Computed values

- Al2O3-capped bcc W(100), thin cap generated by melt-quench, layer coverage 50 nm⁻², mean over 2 configurations, surface supercell area 161 Å²: PBEsol with spin–orbit coupling + Boltzmann transport (remark: the same calculation in r2SCAN missed its lab check; a learned potential made the layer; the bare face reconstructs in this cell) diffuseness 1 - p of electron scattering (share of drift momentum lost, 0 if specular) 0.774, added resistivity times thickness per surface of a thick film 15.63 μΩ cm nm
- Si(100)-(2×1) surface with every surface dimer terminated by one H per atom, etch step (*Si)2(*SiH)SiH + HF(g) + H2O(g) → (*Si)2SiHF + *SiH2 + H2O(g) (HF breaking the Si-Si dimer bond, with H2O as the proton's relay), simulation cell with a 1.18 nm² cross-section parallel to the surface: RPBE//r2SCAN+rVV10 (remark: r2SCAN+rVV10 missed its lab check on barriers) activation barrier (from the adsorbed state) 1.56 eV, transition-state energy (relative to the separated reactants) 1.35 eV, reverse barrier (from the adsorbed products) 2.04 eV
- Hf0.5Zr0.5O2 (polar orthorhombic, No. 29) doped with La on 12.5% of cation sites and F on 6.25% of anion sites, fully relaxed, one Hf14Zr14La4O60F4 SQS, lowest unconstrained polarization switching pathway found for 32 f.u.: r2SCAN+rVV10 (remark: not checked against measurements) switching barrier 39.7 meV per formula unit
- reaction TiBr2* + H* → TiBr* + HBr* on the N/Ti-terminated TiN(100) surface: harmonic transition-state theory on RPBE//rev-vdW-DF2 (remark: freeing the products takes more than this barrier; probably too high; only an estimate, as no saddle converged; a reactant or product has no intact minimum) log10 of the forward rate constant in s⁻¹ (200 °C, per site at unit coverages) -10.6, log10 of the forward rate constant in s⁻¹ (300 °C, per site at unit coverages) -6.3, log10 of the forward rate constant in s⁻¹ (400 °C, per site at unit coverages) -3.2
- Ca-Ta co-doped wurtzite AlN with 33.3% Ca and 16.7% Ta on the cation sites, zero stress, single Al24Ca16Ta8N48 SQS, monodomain state: DFT (r2SCAN) (remark: not checked against measurements) piezoelectric constant e31 -0.35 C/m², piezoelectric constant e15 -0.26 C/m², piezoelectric constant e31,f of a clamped film -1.67 C/m²
- single Mo adatom at an Sb-substituted close-packed step of Mo(110), with every second edge atom replaced by Sb: RPBE (remark: the same calculation in r2SCAN+rVV10 missed its lab check on barriers; the adatom is metastable, as it's lower once it enters or rearranges the surface; the added element's arrangement is assumed) hopping barrier on the upper terrace 0.551 eV, hopping barrier along the step's foot 0.697 eV, barrier for descending the step by a hop, from its upper edge 2.799 eV, Ehrlich-Schwoebel barrier by a hop (descent saddle less terrace saddle) 2.248 eV, barrier for descending the step by exchange, from its upper edge 1.270 eV, Ehrlich-Schwoebel barrier by exchange (descent saddle less terrace saddle) 0.719 eV
- alpha-quartz SiO2, Si-site Cr, charge -2, spin 2, about C2 symmetry, nucleus: O with 2 Si at 1.60 to 1.63 Å, 3.47 Å from the atom with the most spin, mean of 2 alike: hybrid DFT (HSE06) isotropic ¹⁷O hyperfine coupling a -0.13 MHz, axial ¹⁷O hyperfine coupling b (A∥ = a + 2b) -0.27 MHz, quadrupole coupling eQVzz/h of ¹⁷O -5.37 MHz, field-gradient asymmetry η 0.34, net spin on the atom (in its Voronoi cell) 0.003 electrons, net p spin on the atom (in its PAW sphere) 0.001 electrons
- a-InGaZnO (In:Ga:Zn = 1:2:1), O atom (bonded to 2 In and 1 Ga; to 2 In and 2 Ga without the defect; 2.67 Å from the defect) at interstitial H (charge -1; as H on metal; nearest metals Ga at 1.6 Å, Zn at 2.1 Å, Ga at 2.7 Å, Ga at 3.1 Å and Ga at 3.2 Å): HSE06 on r2SCAN geometries (remark: such values missed their lab check; a learned potential made the glass; usually not the lowest form at this charge; includes a lasting rearrangement of the glass; the sign means little, as η is near 1) quadrupole coupling C_Q of ¹⁷O -2.99 MHz